Simulation summary

## F-for-N substitution in a monoclinic HfO2(010) stack with TiN(001) electrodes on both sides and 3.7 extra O per nm², outermost electrode layer at interface 1, site coordinated by 5 Ti, 9.4×10¹³ cm⁻²
HSE06 results
remark: one site in one model; only its sign was checked against measurements
shift of the electron barrier (positive if the effective work function rises): 0.02 eV

## t-phase ZrO2 (space group P42/nmc) with 12.5 cation% Ga and 12.5 cation% Ta, stress-free, Zr24Ga4Ta4O64 SQS supercell, one configuration
r²SCAN+rVV10 results
remark: this method missed its lab check; the tetragonal cell is distorted, and is tetragonal only on average
mean static permittivity (at fixed strain): 38.6
lowest principal static permittivity (at fixed strain): 18.3
middle principal static permittivity (at fixed strain): 43.6
highest principal static permittivity (at fixed strain): 53.8

## germanium-doped wurtzite Zn0.67Mg0.33O (2.08% of the cation sites) with 2.08% compensating cation vacancies, stress-free, Zn30Mg16GeO48 SQS supercell, one configuration
r²SCAN+rVV10 results
remark: not checked against measurements
electromechanical coupling kt²: 13.2 %

## am-Al2O3 with a surface F concentration of 7.2 at./nm², C atom (in CH3; bonded to 3 H, and to Al of the surface) of reacted GaMe3 (split into C2H6Ga (on F) and CH3 (on Al)), θ = 0.90 nm⁻²
PBEsol ΔSCF on r²SCAN+rVV10 geometries results
remark: its lab check passed, but had no case like this; one small patch, and a learned potential made the glass; the surface is metastable, as it has a lower form; other products may be lower
core-level C 1s binding energy (from the vacuum level of the adsorbate-free surface, calibrated to one measured line): 289.87 eV

## surface reaction TaF5(ads) + AlH2(ads) → TaF4(ads) + AlH2F(ads) on Al-terminated Al3Ta(110)
harmonic transition-state theory on r²SCAN+rVV10//rev-vdW-DF2 results
remark: the same calculation in rev-vdW-DF2 missed its lab check on barriers
log10 of the forward rate constant in s⁻¹ (200 °C, per site at unit coverages): 11.8
log10 of the forward rate constant in s⁻¹ (300 °C, per site at unit coverages): 12.0
log10 of the forward rate constant in s⁻¹ (400 °C, per site at unit coverages): 12.1
log10 of the backward rate constant in s⁻¹ (300 °C, per site at unit coverages): 5.2

## P_Ta defect 4.2 Å beneath the Si-terminated (10-12) surface of TaSi2, phosphorus relaxes away from the ideal site
BEEF-vdW on rescaled rev-vdW-DF2 geometries results
remark: the same calculation in rev-vdW-DF2 missed its lab check on pure metals; metastable, as a structure with a displaced host atom lies lower
substitution energy (P taken from gaseous PH3 minus 3/2 H2, Ta returned to solid Ta): 3.81 eV

## hydroxylated MgO(111), with 13.1 bridging OH per nm², etch step *Mg + *OH + HCl(g) → *Mg-Cl + H2O(g) (HCl turning OH into H2O), 0.91 nm² surface cell
r²SCAN+rVV10 results
remark: the saddle covers only a later part of the step; the saddle may be that of another motion
Mg-Cl distance at the transition state (a bond that the reaction forms): 3.93 Å
O-H distance at the transition state (a bond that the reaction forms): 0.99 Å
Cl-H distance at the transition state (a bond that the reaction breaks): 2.10 Å
O-Mg distance at the transition state (a bond that the reaction breaks, shortest of 3): 3.64 Å
O-Mg distance at the transition state (a bond that the reaction breaks, longest of 3): 4.76 Å

## one added water molecule (whole or as two hydroxyls) in amorphous In-Zn oxide (In:Zn = 5:1), Fermi level at the conduction band minimum, against water vapour
r²SCAN results
remark: a learned potential made the glass; not checked against measurements, and a related check on crystals missed; without dispersion
standard deviation over sites beside voids of the formation energy (charge 0, as two hydroxyls): 0.31 eV
standard deviation over sites beside voids of the formation energy (charge 0, as a whole molecule): 0.41 eV

## pseudomorphically strained Co thin film on an adsorbate-free MgO(100) substrate, 1 ML
r²SCAN+rVV10 results
work function: 4.73 eV
shortest distance from the first layer to substrate O: 2.15 Å
Bader charge per atom of the first layer: -0.06 e
magnitude of the top layer's Hirshfeld spin moment per atom: 2.14 μB
top layer's d-band centre relative to the Fermi level: -1.04 eV

## c-indium sesquioxide, vanadium-for-In substitution, Wyckoff position 24d, coordinated by 6 O at an average distance of 2.19 Å
HSE06 results
remark: a further charge may be stable; this method missed its lab check
highest stable charge: 2 e
lowest stable charge: 0.00 e

## TiN(111), with a full layer of O in the places of the next N, and H on one O in three, reaction OH* + EtOH → OEt* + H2O (EtOH = ethanol), 0.93 nm² cell
r²SCAN+rVV10 results
remark: this method missed its lab check on barriers
activation barrier (from the adsorbed state): 2.32 eV
transition-state energy (relative to the separated reactants): 1.53 eV

## one Mn adatom on pristine θ-TaN(0001) with Ta termination
rev-vdW-DF2 results
remark: the same calculation in r2SCAN+rVV10 missed its lab check on barriers
hopping diffusion barrier in the easiest direction: 0.041 eV

## amorphous In-Zn mixed oxide with a molar In-to-Zn ratio of 1:2, In atom (with a share of the trapped electrons; neighbours O at 2.13, 2.25, 2.28 and 2.32 Å; nearest metal Zn at 2.62 Å; 4.24 Å from the defect) at interstitial H (charge -1; as a hydroxyl; nearest metals Zn at 2.5 Å, Zn at 2.5 Å, Zn at 2.6 Å, Zn at 2.6 Å and In at 2.7 Å)
LAK on r²SCAN geometries results
remark: such values missed their lab check, which had only other elements; a learned potential made the glass; it may ionize in a larger cell; metals trap two of the electrons, and in HSE06 such forms are almost never as stable as charge +1
quadrupole coupling C_Q of ¹¹⁵In: -365 MHz
field-gradient asymmetry η: 0.19

## gas-phase reaction CoCp(CO) + B(OH)(OSiH3)2 → CoH(OB(OSiH3)2)Cp(CO), second reactant: a molecular model of boron's hydroxyl; surface modeled: silica
transition-state theory with Eckart tunneling on r²SCAN-D4//ωB97X-D3(BJ) results
remark: not checked against measurements; needs a change of spin, so may be far slower
log10 of the rate constant in cm³ molecule⁻¹ s⁻¹ (100 °C, singlet path, high-pressure limit): -22.2
log10 of the rate constant in cm³ molecule⁻¹ s⁻¹ (200 °C, singlet path, high-pressure limit): -21.1
log10 of the rate constant in cm³ molecule⁻¹ s⁻¹ (300 °C, singlet path, high-pressure limit): -20.3
log10 of the rate constant in cm³ molecule⁻¹ s⁻¹ (400 °C, singlet path, high-pressure limit): -19.7

## the reaction CH3CHC* → CH2CHC* + H* on Si-terminated tetragonal MoSi2(112)
harmonic transition-state theory on optB88-vdW//rev-vdW-DF2 results
remark: the same calculation in rev-vdW-DF2 missed its lab check on barriers
log10 of the backward rate constant in s⁻¹ (300 °C, per site at unit coverages): 3.9

## zinc-blende indium(III) phosphide, Li-for-In substitution, net magnetization 1 μB (q = -1), 0 μB (q = -2)
DD-r²SCAN results
transition level above valence band (-1/-2): 0.36 eV
transition level below conduction band (-1/-2): 1.11 eV

## methyl-terminated OSG (SiCOH) with Me/Si ≈ 0.33 (Si30C10O55H30 cell), one HF molecule, lowest-energy interstitial site of one cell, centre 2.62 Å from the nearest pristine host atom, shortest contact with the host H···O 1.67 Å, static configuration
r²SCAN+rVV10 results
remark: the glass is a bond-switching model
Bader charge of the molecule: -0.04 e
bond length in the molecule: 0.954 Å
largest displacement of an atom of the glass: 0.12 Å
strain energy of the glass: 0.06 eV

## the reaction Mo(C6H6)(CO)3* → Mo(cyclo[CCHCHCHCHCH])(CO)3* + H* on Mo(110) precovered with 11.4 O per nm², 1.75 nm² cell
harmonic transition-state theory on r²SCAN+rVV10//rev-vdW-DF2 results
remark: the same calculation in rev-vdW-DF2 missed its lab check on clean surfaces' barriers; the layer has a lower arrangement that the search missed; the layer rearranges into a higher form than its reference, and a lower one may exist
log10 of the backward rate constant in s⁻¹ (300 °C, per site at unit coverages): 0.7
log10 of the reaction probability per collision from the gas (300 °C, if the layer doesn't block it): -2.5

## gas-phase reaction TaF4(NHtBu) → TaF4(NH2) + Me2C=CH2
PBE0-D3(BJ) results
remark: not checked against measurements
reaction enthalpy at 298 K: 71.0 kJ/mol
reaction entropy at 298 K and 1 bar: 180 J/(mol K)

## ZrCl4 on clean monoclinic HfO2(-111), molecularly adsorbed at 0.76 per nm²
r²SCAN+rVV10 results
remark: partly dissociated, with a bond stretched by over 18%
shortest bond from adsorbate Cl to surface Hf: 2.73 Å
shortest bond from adsorbate Zr to surface O: 1.99 Å
largest change in Zr-Cl bond length on adsorption: 0.502 Å

## the gas-phase dissociation ReOF⁺ → ReF⁺ + O
ωB97M-V//ωB97X-D3(BJ) results
remark: not checked against measurements
dissociation energy at 0 K: 5.60 eV

## F-43m GaAs host with bismuth incorporated at 1.56% of the arsenic lattice positions (3.4×10²⁰ cm⁻³), periodically repeated neutral dopants, lattice constants fixed at the undoped r2SCAN values, no SOC
TASK on r²SCAN geometries results
remark: not checked against measurements
energy of the conduction valley at L relative to the band edge (undoped host): 0.338 eV
change on doping in the energy of the conduction valley at L relative to the band edge: -0.001 eV

## adsorbate-free Si(001)-(2x1), band of the Si-H stretch of SiH bonded to three Si (one mode per cell) at the reacting site after the step AsH3(g) → AsH2* + H* (at the two atoms of one dimer (bare Si and bare Si)), cell area 2.4 nm²
rev-vdW-DF2 results
remark: the product may have lower forms
harmonic wavenumber: 2085 cm-1

## model SiOCH: methylated a-SiO2, 2.8 Si-CH3 nm⁻², 1.4 OH nm⁻², butanal adsorbed, lateral cell area 1.45 nm², under 10 Pa of gas
transition-state theory on r²SCAN+rVV10 results
remark: not checked against measurements; one patch of a glass that a learned potential made; the slab may have a lower form
log10 of the equilibrium fractional coverage by the intact molecule, ignoring reactions (250 °C): -5.9